Computed values

| formula | symmetry | system | theory | remark | defect formation energy [eV] |
|---|---|---|---|---|---|
| Y4As3Te | P63/mmc | neutral vacant As site (VAs) (site 1 of 2), relative to the pure elements, supercell of 48 atoms | PET-OMat-S (machine-learned potential) | - | 3.53 |
| Mo2Nb2TaSi10 | Fmmm | neutral Nb antisite on the Mo site (NbMo), relative to the pure elements, supercell of 45 atoms | r2SCAN-L | doubtful: it includes the strain energy of another functional's geometry | 0.00 |
| In4P2AsSb | Pm | neutral Sb antisite on the In site (SbIn) (site 7 of 8), relative to the pure elements, supercell of 32 atoms | BEEF-vdW | doubtful: it includes the strain energy of another functional's geometry | 1.73 |
| NbBaAs | P4/nmm | neutral vacant Ba site (VBa), relative to the pure elements, supercell of 24 atoms | r2SCAN meta-GGA | - | 2.21 |